Simulation summary

TaCp(CO)4 adsorbed on Al-terminated Al3Ta(110)
functional: detailed balance with unit sticking on rev-vdW-DF2
remark: this method missed its lab check on binding energies
log10 of the desorption rate constant in s⁻¹ (200 °C): 9.7
log10 of the desorption rate constant in s⁻¹ (300 °C): 11.2
log10 of the desorption rate constant in s⁻¹ (400 °C): 12.3

Al(N(CH3)2)2Cl adsorbed on Al/Ir-terminated IrAl(110)
functional: detailed balance with unit sticking on RPBE//rev-vdW-DF2
remark: the same calculation in rev-vdW-DF2 missed its lab check on binding energies
log10 of the desorption rate constant in s⁻¹ (200 °C): 6.7
log10 of the desorption rate constant in s⁻¹ (300 °C): 9.0
log10 of the desorption rate constant in s⁻¹ (400 °C): 10.6

Mo(110) with adsorbed MoOF4
functional: detailed balance with unit sticking on rev-vdW-DF2
remark: this method missed its lab check on binding energies
log10 of the desorption rate constant in s⁻¹ (200 °C): -20.1
log10 of the desorption rate constant in s⁻¹ (300 °C): -13.5
log10 of the desorption rate constant in s⁻¹ (400 °C): -8.9

NH3 bound to the Si-terminated (210) face of HfSi (unit cell with b < c < a)
functional: detailed balance with unit sticking on optB88-vdW//rev-vdW-DF2
remark: the same calculation in rev-vdW-DF2 missed its lab check on binding energies
log10 of the desorption rate constant in s⁻¹ (200 °C): 2.1
log10 of the desorption rate constant in s⁻¹ (300 °C): 4.3
log10 of the desorption rate constant in s⁻¹ (400 °C): 5.9

BH2N(C(CH3)(NCH(CH3)2))(CH(CH3)2) adsorbed on Co(0001)
functional: detailed balance with unit sticking on optB88-vdW//rev-vdW-DF2
remark: the same calculation in rev-vdW-DF2 missed its lab check on binding energies
log10 of the desorption rate constant in s⁻¹ (200 °C): -3.7
log10 of the desorption rate constant in s⁻¹ (300 °C): 0.5
log10 of the desorption rate constant in s⁻¹ (400 °C): 3.4

Si3H8 adsorbed on Si-terminated CoSi2(111)
functional: detailed balance with unit sticking on r²SCAN+rVV10//rev-vdW-DF2
remark: the same calculation in rev-vdW-DF2 missed its lab check on binding energies; an adsorbed state has a lower form, perhaps behind a barrier
log10 of the desorption rate constant in s⁻¹ (200 °C): 11.8
log10 of the desorption rate constant in s⁻¹ (300 °C): 12.6
log10 of the desorption rate constant in s⁻¹ (400 °C): 13.0

cyclo-CH2CH2CH2CH2CH2CH2 adsorbed on W(110)
functional: detailed balance with unit sticking on rev-vdW-DF2
remark: this method missed its lab check on binding energies
log10 of the desorption rate constant in s⁻¹ (200 °C): 8.5
log10 of the desorption rate constant in s⁻¹ (300 °C): 9.7
log10 of the desorption rate constant in s⁻¹ (400 °C): 10.4

C2H2 adsorbed on Ni-terminated δ-Ni2Si(100) (axes b < a < c)
functional: detailed balance with unit sticking on r²SCAN+rVV10//rev-vdW-DF2
remark: the same calculation in rev-vdW-DF2 missed its lab check on binding energies
log10 of the desorption rate constant in s⁻¹ (200 °C): -7.4
log10 of the desorption rate constant in s⁻¹ (300 °C): -3.1
log10 of the desorption rate constant in s⁻¹ (400 °C): -0.1

SiH4 adsorbed on the (110) facet of tetragonal-phase MoSi2 terminated by molybdenum and silicon
functional: detailed balance with unit sticking on rev-vdW-DF2
remark: this method missed its lab check on binding energies
log10 of the desorption rate constant in s⁻¹ (200 °C): 1.9
log10 of the desorption rate constant in s⁻¹ (300 °C): 4.3
log10 of the desorption rate constant in s⁻¹ (400 °C): 5.9

Ru(10-11) with adsorbed CH3C(CH2)OH
functional: detailed balance with unit sticking on rev-vdW-DF2
remark: this method missed its lab check on binding energies
log10 of the desorption rate constant in s⁻¹ (200 °C): -0.3
log10 of the desorption rate constant in s⁻¹ (300 °C): 2.9
log10 of the desorption rate constant in s⁻¹ (400 °C): 5.1

Al(Me-amd)(C2H5)2 adsorbed on Al-terminated RuAl(100), Me-amd: N,N'-dimethylacetamidinate
functional: detailed balance with unit sticking on r²SCAN+rVV10//rev-vdW-DF2
remark: the same calculation in rev-vdW-DF2 missed its lab check on binding energies
log10 of the desorption rate constant in s⁻¹ (200 °C): 0.4
log10 of the desorption rate constant in s⁻¹ (300 °C): 4.2
log10 of the desorption rate constant in s⁻¹ (400 °C): 6.8

Hacac adsorbed on Al/Co-terminated CoAl(110), Hacac: acetylacetone (enol)
functional: detailed balance with unit sticking on optB88-vdW//rev-vdW-DF2
remark: the same calculation in rev-vdW-DF2 missed its lab check on binding energies
log10 of the desorption rate constant in s⁻¹ (200 °C): 4.3
log10 of the desorption rate constant in s⁻¹ (300 °C): 7.0
log10 of the desorption rate constant in s⁻¹ (400 °C): 8.8

HCHO adsorbed on the Hf/N-terminated HfN(100) surface
functional: detailed balance with unit sticking on rev-vdW-DF2
remark: this method missed its lab check on binding energies; the program warned about an electronic state
log10 of the desorption rate constant in s⁻¹ (200 °C): -7.6
log10 of the desorption rate constant in s⁻¹ (300 °C): -3.3
log10 of the desorption rate constant in s⁻¹ (400 °C): -0.4

CH3I/NiSi2(111) (Si-terminated)
functional: detailed balance with unit sticking on rev-vdW-DF2
remark: this method missed its lab check on binding energies
log10 of the desorption rate constant in s⁻¹ (200 °C): 11.4
log10 of the desorption rate constant in s⁻¹ (300 °C): 11.9
log10 of the desorption rate constant in s⁻¹ (400 °C): 12.2

atomic Cl adsorbed on Rh(111)
functional: detailed balance with unit sticking on r²SCAN+rVV10//rev-vdW-DF2
remark: the same calculation in rev-vdW-DF2 missed its lab check on binding energies; the slab's lower magnetic state isn't used
log10 of the desorption rate constant in s⁻¹ (200 °C): -25.6
log10 of the desorption rate constant in s⁻¹ (300 °C): -18.7
log10 of the desorption rate constant in s⁻¹ (400 °C): -13.7

CpH adsorbed on Al-terminated γ-TiAl(110)
functional: detailed balance with unit sticking on rev-vdW-DF2
remark: this method missed its lab check on binding energies
log10 of the desorption rate constant in s⁻¹ (200 °C): 10.5
log10 of the desorption rate constant in s⁻¹ (300 °C): 11.6
log10 of the desorption rate constant in s⁻¹ (400 °C): 12.3

Ni(111) with adsorbed C2H4
functional: detailed balance with unit sticking on r²SCAN+rVV10//rev-vdW-DF2
remark: the same calculation in rev-vdW-DF2 missed its lab check on binding energies
log10 of the desorption rate constant in s⁻¹ (200 °C): 3.0
log10 of the desorption rate constant in s⁻¹ (300 °C): 5.3
log10 of the desorption rate constant in s⁻¹ (400 °C): 6.9

C2H2 adsorbate on PtSi(011) with Si termination, indexed with axes b < a < c
functional: detailed balance with unit sticking on RPBE//rev-vdW-DF2
remark: the same calculation in rev-vdW-DF2 missed its lab check on binding energies
log10 of the desorption rate constant in s⁻¹ (200 °C): -2.3
log10 of the desorption rate constant in s⁻¹ (300 °C): 1.0
log10 of the desorption rate constant in s⁻¹ (400 °C): 3.3

SiH3Cl adsorbed on the Co/Si-terminated CoSi(100) surface
functional: detailed balance with unit sticking on RPBE//rev-vdW-DF2
remark: the same calculation in rev-vdW-DF2 missed its lab check on binding energies
log10 of the desorption rate constant in s⁻¹ (200 °C): 9.3
log10 of the desorption rate constant in s⁻¹ (300 °C): 10.5
log10 of the desorption rate constant in s⁻¹ (400 °C): 11.4

N2 adsorbed on Sc/Si-terminated ScSi(010) (axes c < a < b)
functional: detailed balance with unit sticking on r²SCAN+rVV10//rev-vdW-DF2
remark: the same calculation in rev-vdW-DF2 missed its lab check on binding energies
log10 of the desorption rate constant in s⁻¹ (200 °C): 8.6
log10 of the desorption rate constant in s⁻¹ (300 °C): 9.8
log10 of the desorption rate constant in s⁻¹ (400 °C): 10.7

Al(C2H5)I2 adsorbed on the Al/Sc-terminated Al3Sc(111) surface
functional: detailed balance with unit sticking on r²SCAN+rVV10//rev-vdW-DF2
remark: the same calculation in rev-vdW-DF2 missed its lab check on binding energies; some starts fell apart, so it may be short-lived
log10 of the desorption rate constant in s⁻¹ (200 °C): -7.1
log10 of the desorption rate constant in s⁻¹ (300 °C): -2.8
log10 of the desorption rate constant in s⁻¹ (400 °C): 0.2

CH3CH2CH2CH3 adsorbed on Al-terminated Al3Ti(110)
functional: detailed balance with unit sticking on optB88-vdW//rev-vdW-DF2
remark: the same calculation in rev-vdW-DF2 missed its lab check on binding energies
log10 of the desorption rate constant in s⁻¹ (200 °C): 11.3
log10 of the desorption rate constant in s⁻¹ (300 °C): 11.9
log10 of the desorption rate constant in s⁻¹ (400 °C): 12.4

SiO on CsCl-type RuSi(110) terminated by both Ru and Si
functional: detailed balance with unit sticking on RPBE//rev-vdW-DF2
remark: the same calculation in rev-vdW-DF2 missed its lab check on binding energies; a pose that displaces a surface atom is lower
log10 of the desorption rate constant in s⁻¹ (200 °C): -0.8
log10 of the desorption rate constant in s⁻¹ (300 °C): 2.0
log10 of the desorption rate constant in s⁻¹ (400 °C): 4.0

cyclo-CH2CH2CH2CH2CH2CH2CHCH adsorbed on Pt(111)
functional: detailed balance with unit sticking on rev-vdW-DF2
remark: this method missed its lab check on binding energies
log10 of the desorption rate constant in s⁻¹ (200 °C): -0.3
log10 of the desorption rate constant in s⁻¹ (300 °C): 2.9
log10 of the desorption rate constant in s⁻¹ (400 °C): 5.1